First-principles data

W$_{3}$MoO$_{12}$ (space group Pmm2), -1.5% uniaxial strain along [010] / DFT-r2SCAN / energy relative to the unstrained structure 2.281 meV/atom / stress along the uniaxial loading direction (positive for tension) -3.461 GPa